According to PET-MAD-S 1.6 (machine-learned potential), Cd2CuGaSe4 (I-4) has an incompressibility of 56 GPa.

According to DFT-PBEsol, Mg2SSe (R-3m) has an incompressibility of 72 GPa.

According to PET-MAD-S 1.6 (machine-learned potential), As2In7P2Sb3 (I-4m2) has an incompressibility of 52 GPa.

According to DFT-PBEsol, CsF6HgNa (P312) (remark: doubtful: the cell is unstable against strain in DFT) has an incompressibility of 20 GPa.

According to PET-OMat-S (machine-learned potential), AgAsSr2 (R-3m) has an incompressibility of 24 GPa.

At the DFT-PBEsol level, Cd2As3P (C2) shows an incompressibility of 47 GPa.

At the hybrid DFT (HSE06) level, InV2 (I4/mmm) shows an incompressibility of 149 GPa.

According to DFT-PBEsol, LaInAl (P63/mmc) has an incompressibility of 65 GPa.

At the DFT-PBEsol level, CuMo2Nb (Ama2) shows an incompressibility of 227 GPa.

At the DFT-PBEsol level, PdTa2 (I4/mcm) shows an incompressibility of 229 GPa.

At the hybrid DFT (HSE06) level, Y2IrCuC (P4/mmm) shows an incompressibility of 123 GPa.

At the MACE-MPA-0 (machine-learned potential) level, CuGaHf4 (I422) shows an incompressibility of 118 GPa.